According to ωB97M-V//r2SCAN+rVV10, the reaction Mg* + 2 Cl* + HNMe2(g) → Mg vacancy + MgCl(NMe2)(g) + HCl(g) at a top Mg atom (originally bonded to 5 Cl) on MgCl2(10-14) (1.56 nm² cell) (remark: r2SCAN+rVV10 missed its lab check on which materials etch) has an overall reaction energy per removed atom of 5.01 eV.
According to CCSD(T)//ωB97X-D3(BJ), the gas-phase ion-pair formation e⁻ + V(O)Me3 → V(O)Me2⁻ + CH3⁺ + e⁻ (remark: not checked against measurements; some of this molecule's thresholds have a large triples correction) has a reaction threshold energy from thermochemistry at 0 K of 10.93 eV.
According to B2GP-PLYP-D3(BJ)//ωB97X-D3(BJ), the gas-phase ion-pair formation e⁻ + Hdmap → (CH3)2NCH2CHCH3⁺ (rearranged) + OH⁻ + e⁻ (parent molecule: 1-dimethylamino-2-propanol) (remark: not checked against measurements) has a reaction threshold energy from thermochemistry at 0 K of 7.03 eV.
At the harmonic transition-state theory on optB88-vdW//rev-vdW-DF2 level, Al(CH3)Cl2* dissociation into AlCl2* and CH3* on Mo(110) (remark: the same calculation in rev-vdW-DF2 missed its lab check on barriers; no saddle, as the path falls straight to the products; a reactant or product has no intact minimum; further bonds break past the saddle) shows a log10 of the backward rate constant in site⁻¹ s⁻¹ at 300 °C and unit coverages of 8.1.
According to r2SCAN on HSE06 geometries, Na on Hf's site in monoclinic HfO2 (P21/c) (charge -2, spin 1/2, about C1 symmetry, nucleus: Na with 7 O at 2.20 to 2.45 Å, part of the defect, 2.36 Å from the atom with the most spin) (remark: this charge is never the stable one) has a ²³Na nuclear quadrupole coupling constant of 3.46 MHz and a local spin population from Voronoi analysis of 0.009 electrons.
At the RPBE//rev-vdW-DF2 level, CCC* on Ru(0001) (remark: the same calculation in rev-vdW-DF2 missed its lab check) shows a formation energy referenced to gas-phase CH4 and H2 of 5.29 eV.
At the RPBE//rev-vdW-DF2 level, CHCHCCHCHCHC adsorbed on Rh(111) (remark: the same calculation in rev-vdW-DF2 missed its lab check) shows a formation energy referenced to gas-phase CH4 and H2 of 8.87 eV.
According to DD-PBE0 on r2SCAN+rVV10 geometries, rutile TiO2 with 2 Ga_Ti and 1 V_O per 8-f.u. cell (lowest-energy config. found, stress σ = 0, s.g. P1) (remark: not checked against measurements) has a computed band gap of 3.54 eV.
According to ωB97M-V/SMD//B3LYP-D4, the aqueous cleavage of the Si-Si bond of Si(OSiH3)(SiH3)2-SiH3 (a cluster model of silicon under its native oxide) by F⁻ (plus 3 explicit H2O, etchant conc. 1 M, proceeding associatively) (remark: this method missed its lab check; no saddle was found, so a constrained structure stands in for it) has a ΔG(TS2, Si–Si cleavage) vs. separated reactants at 25 °C of 65.8 kJ/mol.
According to rev-vdW-DF2//r2SCAN+rVV10, the reaction SiH3Me → SiH2Me* + H* (opening one of the surface's Si-Si bonds; SiH3Me = methylsilane) on Si(100)-(2×1), with one Cl on each dimer atom (1.18 nm² cell) (remark: r2SCAN+rVV10 missed its lab check on barriers; a higher saddle may lie on the way) has a transition-state energy relative to the adsorbed state of 2.06 eV and an ETS relative to the separated reactants of 1.88 eV.
According to a collision-limit estimate on ωB97M(2)//PBE0-D3(BJ), the gas-phase reaction SnMe3(OtBu) → SnMe3 + OtBu (remark: not checked against measurements) has a common logarithm of an upper bound on the high-pressure-limit rate constant in s⁻¹ at 200 °C of -20.1, a common logarithm of an upper bound on the high-pressure-limit rate constant in s⁻¹ at 300 °C of -13.2 and a common logarithm of an upper bound on the high-pressure-limit rate constant in s⁻¹ at 400 °C of -8.4.
According to DD-PBE0, interstitial fluorine in amorphous indium gallium zinc oxide (In:Ga:Zn = 1:2:1) (site of a twofold-coordinated fluoride anion at charge -1, F–Ga distances of 1.89 and 2.21 Å, Fermi energy at the conduction band edge, with respect to ½F2) (remark: a learned potential made the glass; not checked against measurements; one site in one model) has a formation energy in charge state -1 of -3.96 eV.
According to rev-vdW-DF2 on r2SCAN+rVV10 geometries, one tantalum atom on free-standing monolayer 1H-WSe2 with a vacancy of one tungsten and three of its selenium neighbours (cut from the upper face) (remark: not checked against measurements; leaving the opening costs more) has an Ea for penetration of the sheet from above, from the landing site of 0.01 eV and a crossing barrier from the lower face to the upper face, with the landed adatom as initial state of 0.65 eV.
At the RPA+rSE@PBEsol//r2SCAN+rVV10 level, PH3 on an a-SiO2 surface with an OH density of 4.1 nm⁻² (molecular adsorption, coverage 0.69 nm⁻²) (remark: not checked against measurements; one small patch, and a learned potential made the glass; the surface is metastable, as it has a lower form) shows an E_ads (negative for stable adsorption) of -0.45 eV.
According to DFT-PBEsol, gadolinium-doped ZrO2 in the polar Pca2_1 phase, Gd on 6.25% of cation sites with compensating V_O on 1.56% of O sites (one Zr30Gd2O63 quasi-random supercell as a single-domain (111) film, equibiaxial strain of -2%, Voigt axes set with 1 on the long axis and 3 on the polarization vector counted from the fluorite structure) (remark: not checked against measurements; the polar phase is strongly distorted) has an e33 of 0.17 C m⁻², an e31 of 1.01 C m⁻², an e32 of -0.58 C m⁻², an e15 of 0.29 C m⁻² and an e24 of 1.18 C m⁻².
According to r2SCAN-D4/SMD//B3LYP-D4, SiF3–OSi(OH)2F + H2O (aqueous Si–O cleavage, SiO2 cluster model) (model with 3 extra explicit waters, reacting associatively in pure water) (remark: this method missed its lab check) has a ΔG‡ at 25 °C (maximum rise in G from the reactants or any prior minimum) of 22.6 kJ/mol and a log10 of the Eyring rate constant per bond (s⁻¹) in pure water at 25 °C of 8.8.
According to DFT-r2SCAN, a Ga atom (with a share of the trapped electrons; neighbours O at 1.82, 1.84 and 1.86 Å; nearest metal Ga at 2.37 Å; 1.73 Å from the defect) at an O vacancy (charge 0; the missing O was bonded to 3 Ga; nearest metals Ga at 1.7 Å, Ga at 1.9 Å, Ga at 2.4 Å, Ga at 2.8 Å and Zn at 3.3 Å) in melt-quenched amorphous InGaZnO4 (quench rate 3 K/ps) (remark: a learned potential made the glass) has a defect-induced increase in the s-electron population of the atom's sphere of 0.06.
According to ωB97M-V//ωB97X-D3(BJ), CClBr2I⁻(g) → CClBrI⁻(g) + Br(g) (remark: not checked against measurements) has a dissociation energy D_0 of 1.73 eV.
At the ωB97M-V//ωB97X-D3(BJ) level, the gas-phase dissociative electron attachment e⁻ + SiI(OMe)2 → SiI(OMe) + OCH3⁻ (remark: not checked against measurements) shows a reaction threshold energy from thermochemistry at 0 K of 1.29 eV.
At the dielectric-dependent range-separated hybrid r2SCAN level, Si on an outer site of N in free-standing monolayer WSi2N4 shows a ground-state charge for electron chemical potential at midgap of -1 e, a highest stable charge state of 0.00 e and a most negative stable charge state of -1 e.
According to rev-vdW-DF2//r2SCAN+rVV10, the removal of one surface atom as GeBr2(g) on Br-covered Ge(100) at 1.6 Br atoms/nm², starting from the clean p(2×2) buckled-dimer surface (1.28 nm² slab cell) (remark: not checked against measurements; an upper bound) has a lowest removal energy found among the sites, with any ligands supplied by the surface of 3.03 eV.
At the detailed balance with unit sticking on r2SCAN+rVV10//rev-vdW-DF2 level, SiI3OC(CH3)(CHC(CH3)(O)) on the Si-terminated CoSi2(111) surface (remark: the same calculation in rev-vdW-DF2 missed its lab check on binding energies; a lower, chelated state may have been missed) shows a log10 of the thermal desorption rate constant k_des in s⁻¹ at 200 °C of 2.2, a log10 of the thermal desorption rate constant k_des in s⁻¹ at 300 °C of 5.3 and a log10 of the thermal desorption rate constant k_des in s⁻¹ at 400 °C of 7.5.
At the a collision-limit estimate on CCSD(T)//PBE0-D3(BJ) level, the gas-phase reaction GeCl3I → GeCl3 + I (remark: not checked against measurements) shows a common logarithm of an upper bound on the high-pressure-limit rate constant in s⁻¹ at 200 °C of -10.7, a common logarithm of an upper bound on the high-pressure-limit rate constant in s⁻¹ at 300 °C of -5.9 and a common logarithm of an upper bound on the high-pressure-limit rate constant in s⁻¹ at 400 °C of -2.5.
At the r2SCAN+rVV10 level, a 2-atom Sn cluster on monolayer MoS2 (lowest flat-lying form) shows a minimum Sn–Sn distance within the cluster of 2.83 angstrom, a distance to the nearest surface S atom of 2.56 angstrom, a Σq_Bader over the cluster atoms of 0.51 e, a cluster-projected net spin moment, Hirshfeld scheme of 0.0 μ_B and a cluster/support interaction energy with the isolated cluster kept at its adsorbed geometry (positive for attraction) of 1.38 eV.
According to transition-state theory on r2SCAN+rVV10, the Mo monomer on monolayer MoSe2 (remark: this method missed its lab check on barriers; functionals disagree on its spin) has an adatom hop rate per path along the easy diffusion direction at 25 °C of 1.1e+10 s⁻¹, an adatom hop rate per path along the easy diffusion direction at 100 °C of 3.1e+10 s⁻¹ and an adatom hop rate per path along the easy diffusion direction at 250 °C of 1.1e+11 s⁻¹.
According to HSE06+D3(BJ)//r2SCAN+rVV10, a single Ir atom adsorbed on monolayer 1T-HfS2 (including reactive configurations with the surface) (remark: the same calculation in r2SCAN+rVV10 missed its lab check; it reacts with the surface, and a lower structure may well be missing) has an energy required to remove the adatom from the surface to vacuum as a free atom of 4.74 eV.
According to ωB97M-V//ωB97X-D3(BJ), gaseous LaF (name: lanthanum monofluoride) (remark: not checked against measurements; spin-contaminated) has a vertical electron affinity (VEA) of 0.64 eV, an EA_ad of 0.64 eV and an anion VDE of 0.74 eV.
According to LAK + Boltzmann transport with a constant mean free path, Lu5Pt3 (P63/mcm) (r2SCAN structure) (remark: the same calculation in r2SCAN missed its lab check) has a single-band carrier concentration at 295 K from the absolute value of the mean RH of 11.7 ×10²² cm⁻³ and a Hall-effect mobility at 295 K per nm of carrier mean free path of 0.296 cm² V⁻¹ s⁻¹.
At the DFT-r2SCAN level, an In atom (bonded to 4 O at 2.03 to 2.12 Å) in amorphous In-Ga-Zn oxide (In:Ga:Zn = 5:1:3) (defect-free, quenched sample 2) (remark: such values missed their lab check, which had only other elements; a learned potential made the glass) shows a nuclear quadrupole interaction constant C_Q(¹¹⁵In) of -271 MHz and an EFG tensor asymmetry of 0.66.
At the HSE06 on r2SCAN geometries level, a Ga atom (with a share of the trapped electrons; neighbours O at 1.86, 1.89 and 1.90 Å; nearest metal In at 2.59 Å; 2.46 Å from the defect) at interstitial H (charge -1; as a hydroxyl; nearest metals Ga at 2.5 Å, In at 2.6 Å, In at 2.9 Å, Ga at 3.0 Å and In at 3.1 Å) in amorphous InGaO_x (In/Ga = 3/1) (remark: such values missed their lab check; a learned potential made the glass; metals trap two of the electrons, and in HSE06 such forms are almost never as stable as charge +1) shows a ⁷¹Ga QCC (C_Q) of -15.2 MHz and an EFG tensor asymmetry of 0.64.
At the RPBE level, the Cl_W defect in W (Im-3m) (remark: not checked against measurements) shows a site energy of Cl relative to its most favourable site, E_f − E_f,min of 0.00 eV.
At the RPBE on rescaled rev-vdW-DF2 geometries level, the Ge_Ni defect 1.7 Å beneath the Ni/Si-terminated (111) surface of NiSi (unit cell with b < a < c) (remark: the same calculation in rev-vdW-DF2 missed its lab check on pure metals; metastable, as the impurity lies over 1 eV lower away from the site) shows an incorporation energy of Ge in place of Ni with respect to crystalline Ge and ferromagnetic crystalline Ni of 2.33 eV and a ΔE_seg (this site minus the equivalent site at 4.0 Å depth) of -0.54 eV.